{"formula": "4-layer GaSe slab in the AbbA/CaaC/AccA/CaaC stacking order", "case": "stacking listed bottom to top, anions in uppercase", "xc": "LDA", "remark": "not checked against measurements", "electrostatic potential offset of layer 2 relative to layer 1 (averaged over each layer's atoms, layers labelled from the bottom) [mV]": 42.1, "electrostatic potential offset of layer 3 relative to layer 2 (averaged over each layer's atoms, layers labelled from the bottom) [mV]": -1.0, "electrostatic potential offset of layer 4 relative to layer 3 (averaged over each layer's atoms, layers labelled from the bottom) [mV]": -10.3}
{"formula": "a 3-layer stack of α-In2Se3-type Ga2Se3 (fourfold side down) in AbBcA BaAcB AbBcA stacking", "case": "sites lettered from the bottom, anions in capitals", "xc": "rev-vdW-DF2 with spin-orbit coupling", "remark": "not checked against measurements; rough, as the gap is nearly or fully closed", "electrostatic potential offset of layer 2 relative to layer 1 (averaged over each layer's atoms, layers labelled from the bottom) [mV]": -548.9, "electrostatic potential offset of layer 3 relative to layer 2 (averaged over each layer's atoms, layers labelled from the bottom) [mV]": -491.0}